CoCu₂ [C2/m], in the IrCu₂ lattice
functional: PBEsol+SOC
density of states within about 0.2 eV of the Fermi level: 1.040 states/eV per atom
largest spin moment on one atom: 1.667 μB
largest orbital moment on one atom, in size: 0.122 μB

AuGeAs₂ [C2/m], biaxially strained by -0.75% in the (010) plane
functional: DFT (PBEsol)
density of states within about 0.2 eV of the Fermi level: 0.321 states/eV per atom
mean Fermi velocity: 9.146 10⁵ m/s
energy relative to the unstrained cell: 0.935 meV/atom
mean in-plane stress, positive in tension: -1.136 GPa

EuAuGe [P6̄m2]
functional: PBEsol+SOC
remark: doubtful
density of states within about 0.2 eV of the Fermi level: 1.591 states/eV per atom

hafnium(IV) telluride [P6₃mc], under an applied pressure of 1.5 GPa
functional: r²SCAN+D3(BJ)
density of states within about 0.2 eV of the Fermi level: 0.222 states/eV per atom

TaNbGe2Si2 [Amm2]
functional: DFT (LDA)
density of states within about 0.2 eV of the Fermi level: 0.292 states/eV per atom

MoCuAl4 [R-3m]
functional: hybrid DFT (HSE06)
density of states within about 0.2 eV of the Fermi level: 0.373 states/eV per atom

GeSi4C [Imm2]
functional: vdW-DF3-opt1
density of states within about 0.2 eV of the Fermi level: 0.040 states/eV per atom

MnFe2 [Cmcm]
functional: hybrid DFT (HSE06)
density of states within about 0.2 eV of the Fermi level: 0.734 states/eV per atom
shear modulus (Hill average): 193.2 GPa
Young's modulus (Hill average): 489.1 GPa
Poisson's ratio (Hill average): 0.266
longitudinal speed of sound in a polycrystal: 7.997 km/s
transverse speed of sound in a polycrystal: 4.518 km/s

OsSi2 [Fm-3m], on the lattice of FeSi2
functional: AM05
density of states within about 0.2 eV of the Fermi level: 0.518 states/eV per atom
mean Fermi velocity: 7.587 10⁵ m/s

BaAg₂Si₂ [I4/mmm]
functional: PBEsol+D3(BJ)
density of states within about 0.2 eV of the Fermi level: 0.353 states/eV per atom

MgTiCu₂ [P4/mmm]
functional: SCAN
density of states within about 0.2 eV of the Fermi level: 0.534 states/eV per atom
mean Fermi velocity: 4.411 10⁵ m/s
spin polarisation near the Fermi level: 21.34 %
largest spin moment on one atom: 0.309 μB

TaPdZn₂ [P4/mmm]
functional: WC
density of states within about 0.2 eV of the Fermi level: 0.398 states/eV per atom
mean Fermi velocity: 5.472 10⁵ m/s

Ni₃InSn₂ [P6/mmm], biaxially strained by +1.5% in the (0001) plane
functional: DFT (LDA)
density of states within about 0.2 eV of the Fermi level: 0.371 states/eV per atom

W₃VC₄ [Cmm2]
functional: DFT (PBEsol)
density of states within about 0.2 eV of the Fermi level: 0.424 states/eV per atom
shear modulus (Hill average): 241.5 GPa
Young's modulus (Hill average): 597.6 GPa
Poisson's ratio (Hill average): 0.237
longitudinal speed of sound in a polycrystal: 7.202 km/s
transverse speed of sound in a polycrystal: 4.227 km/s

In₃BAsSb₃ [R3m]
functional: AM05
density of states within about 0.2 eV of the Fermi level: 0.083 states/eV per atom

TaNbMo₈ [Cmmm], biaxially strained by +2% in the (001) plane
functional: hybrid DFT (HSE06)
remark: doubtful
density of states within about 0.2 eV of the Fermi level: 0.364 states/eV per atom
energy relative to the unstrained cell: 15.97 meV/atom

BaYCu₂Ge₂ [P3̄m1]
functional: hybrid DFT (HSE06)
density of states within about 0.2 eV of the Fermi level: 0.369 states/eV per atom

Hf₃ZrCN₃ [P4/mmm]
functional: DFT (r2SCAN)
density of states within about 0.2 eV of the Fermi level: 0.274 states/eV per atom

Ca₂CuSi [Fm3̄m], in the Ca₂AgSi lattice
functional: hybrid DFT (HSE06)
density of states within about 0.2 eV of the Fermi level: 0.363 states/eV per atom
mean Fermi velocity: 6.048 10⁵ m/s

PtZn₂Cu₄ [I4/mmm]
functional: r²SCAN+SOC
density of states within about 0.2 eV of the Fermi level: 0.190 states/eV per atom

Mo₄ZnSiC₂ [P6̄m2], in the Mo₄ZnGaC₂ lattice
functional: SOGGA11
remark: doubtful: the average over energy may be far from the value at the Fermi level itself, and can even change the other way
density of states within about 0.2 eV of the Fermi level: 0.480 states/eV per atom

Nb₂SiSb₃ [P4̄m2]
functional: DFT (PBEsol)
density of states within about 0.2 eV of the Fermi level: 0.347 states/eV per atom
shear modulus (Hill average): 61.36 GPa
Young's modulus (Hill average): 158.5 GPa
elastic constant C11: 172.1 GPa
elastic constant C12: 126.5 GPa
elastic constant C13: 73.74 GPa

Fe2Co [I4/mmm], at 16 GPa
functional: PBEsol+SOC
density of states within about 0.2 eV of the Fermi level: 0.585 states/eV per atom
largest spin moment on one atom: 2.540 μB
largest orbital moment on one atom, in size: 0.063 μB

ScZrAl₄ [F4̄3m]
functional: hybrid DFT (HSE06)
density of states within about 0.2 eV of the Fermi level: 0.297 states/eV per atom